First-principles data

Formula & Space group & System & Method & Volume [Å³ per atom] \\
\hline
RuPtAl2 & Pmmm & - & HSE06 & 13.6 \\
CuRuMo2 & Fm-3m, #225 & - & r2SCAN & 14.3 \\
CsNaPdH2 & I4mm & +1.5% biaxial strain in the (001) plane & MACE-MPA-0 (machine-learned potential) & 23.3 \\
Mg4PdAl & I422 & - & HSE12s+SOC & 19.7 \\
GaLuTe3 & Cmc2_1, #36 & - & r2SCAN+D3(BJ)-ATM & 33.1 \\
Ga2CuAsS2 & I-4m2, #119 & - & r2SCAN+D3(BJ)+SOC & 19.7 \\
GaAl3N3Bi & P3m1, #156 & - & LDA & 14.4 \\
MgPb4Te3SSe & Cm & - & HSE06 & 30.3 \\
Sr4Br3Cl5 & Pm & - & PBEsol & 31.1 \\
BiAgBaSe3 & P2_1/m, #11 & - & PET-MAD-S 1.6 (machine-learned potential) & 29.3 \\
Ga2Al2TeS3Se2 & P1 & - & PBEsol & 24.3 \\
CdTlFCl2 & P2_1/m, #11 & - & r2SCAN+rVV10 & 24.2 \\
PdNb2S4Te2 & C2/m & - & r2SCAN+D3(BJ) & 21.7 \\
RhPSe & P2_13, #198 & P = 10 GPa & HSE06 & 15.3 \\
PbSn2SiO8 & Cmmm, #65 & - & r2SCAN & 11.3 \\
NiPd & Pm-3m, #221 & - & HSE06 & 13.2 \\